## a-InGaZnO4 at a low density of 5.24 g/cm³, Ga atom (bonded to 4 O; 3.18 Å from the defect) at interstitial H (charge -1; as H on metal; nearest metals Ga at 1.6 Å, Zn at 3.1 Å, Zn at 3.2 Å, Ga at 3.2 Å and Zn at 3.3 Å)
HSE06 on r2SCAN geometries results
remark: such values missed their lab check; a learned potential made the glass; usually not the lowest form at this charge; the sign means little, as η is near 1
⁷¹Ga NMR quadrupolar coupling parameter C_Q: 20.4 MHz

## amorphous indium gallium zinc oxide with an atomic ratio of In:Ga:Zn = 2:2:1, Ga atom (bonded to 4 O; 3.36 Å from the defect) at interstitial H (charge -1; as H on metal; nearest metals Zn at 1.7 Å, Ga at 1.7 Å, Ga at 3.1 Å, Ga at 3.4 Å and Zn at 3.5 Å)
r²SCAN results
remark: such values missed their lab check; a learned potential made the glass; usually not the lowest form at this charge
⁷¹Ga NMR quadrupolar coupling parameter C_Q: 12.5 MHz
quadrupolar asymmetry parameter ηQ: 0.50

## amorphous gallium-zinc oxide (5:1 Ga:Zn), Ga atom (bonded to 4 O; 3.60 Å from the defect) at interstitial H (charge -1; as H on metal; nearest metals Ga at 1.6 Å, Ga at 2.5 Å, Ga at 2.8 Å, Ga at 3.0 Å and Ga at 3.3 Å)
r²SCAN results
remark: such values missed their lab check; a learned potential made the glass; usually not the lowest form at this charge
⁷¹Ga NMR quadrupolar coupling parameter C_Q: -17.0 MHz
quadrupolar asymmetry parameter ηQ: 0.20

## amorphous indium-gallium oxide (1:1 In:Ga), Ga atom (bonded to 4 O; to 5 O without the defect; 2.38 Å from the defect) at interstitial H (charge +1; as a hydroxyl; nearest metals Ga at 2.4 Å, In at 2.7 Å, In at 2.8 Å, Ga at 3.1 Å and Ga at 3.3 Å)
r²SCAN results
remark: such values missed their lab check; a learned potential made the glass
⁷¹Ga NMR quadrupolar coupling parameter C_Q: -15.2 MHz
quadrupolar asymmetry parameter ηQ: 0.11